DFT results

We ran DFT (PBE) on InSb2S4Cl [C2/m] and found that its net moment is 0.0 μB per atom.

We ran DFT (r2SCAN) on trigonal I4 La10 Tl3 [P31m] and found that its net moment is 0.1 μB per atom.

When double perovskite Sr2MgReO6 is calculated with DFT (r2SCAN), the net moment is 0.1 μB per atom.

We ran r²SCAN+rVV10 on orthorhombic scandium(III) selenide [Fddd] and found that its net moment is 0.0 μB per atom.

We ran r²SCAN+rVV10 on monoclinic dysprosium metaborate [C2/c] (remark: 4f moments left out) and found that its net moment is 0.0 μB per atom.

When trigonal Ca1 Mg1 Te2 [P3m1] is calculated with r²SCAN+rVV10, the net moment is 0.0 μB per atom.

When orthorhombic Cl2 Cr1 I2 Rb2 [Cmce] is calculated with r²SCAN+rVV10 (remark: the magnetic order is undecided), the net moment is 0.6 μB per atom.

When (NO2)IrF6 [P2/m] is calculated with r²SCAN+rVV10, the net moment is 0.0 μB per atom.

When 1T-niobium disulfide is calculated with DFT (r2SCAN), the net moment is 0.0 μB per atom.

When orthorhombic Br1 Hg2 I3 [Pmm2] is calculated with r²SCAN+D3, the net moment is 0.0 μB per atom.

When PbSb2Te4 [R-3m] is calculated with rev-vdW-DF2, the net moment is 0.0 μB per atom.

When tetragonal N3 Nb8 Zr4 [P4/mmm] is calculated with DFT (r2SCAN), the net moment is 0.0 μB per atom.

We ran r²SCAN+U on cubic F6 Mn1 Pd1 Rb2 [Fm-3m] and found that its net moment is 0.7 μB per atom.

We ran r²SCAN+rVV10 on rhombohedral Cs1 Lu1 O2 [R-3m] and found that its net moment is 0.0 μB per atom.

We ran r²SCAN+U+rVV10 on monoclinic Br12 Mn3 Rb4 [C2/m] (remark: the magnetic order is undecided) and found that its net moment is 0.2 μB per atom.

We ran DFT (r2SCAN) on rhombohedral H1 P1 Sr2 [R-3m] and found that its net moment is 0.0 μB per atom.